We ran r2SCAN+SOC on Li2AuGa [F-43m] (remark: doubtful: it includes the strain energy of another functional's geometry) and found that its formation energy from the elements is -0.5 eV per atom.
We ran LDA on a neutral Hf vacancy defect in HfGeO4 [Cmmm] (24-atom cell) and found that its net spin magnetic moment per cell is 0.001 Bohr magnetons and its highest spin magnetic moment among all atomic sites is 0.002 Bohr magnetons.
When ordered Hf0.5Zr0.5Ge0.5Si0.5O4 [I-4] is calculated with SevenNet-l3i5 (machine-learned potential), the mean atomic volume is 10 Å³ per atom.
We ran r²SCAN on a (001) slab of δ′-Ti2N (8.8 Å film) (remark: doubtful: it includes the strain energy of another functional's geometry) and found that its surface energy σ is 2.0 J m⁻².
We ran r²SCAN on ordered Hg0.25Zn0.75Te0.5Se0.5 [Cm] and found that its electron effective mass m* is 0.09 m_0.
We ran PBE on the (001) surface of Ag2Ni3Sn2 [C2/m] (10.2 Å film) and found that its electronic density of states near the Fermi level (within about 0.2 eV) is 0.679 states/eV per atom.
When Sn3PbSe4 [Pm-3m] is calculated with PET-MAD-S 1.6 (machine-learned potential), the mean atomic volume is 28 Å³ per atom.
When a (110) slab of chalcopyrite-type ZnGeP2 (7.7 Å film) is calculated with PBE0@PBE, the calculated VBM–CBM gap is 2.0 eV. When bulk ZnGeP2 (chalcopyrite, I-42d) is measured, the band gap is 2.2 eV (298 K).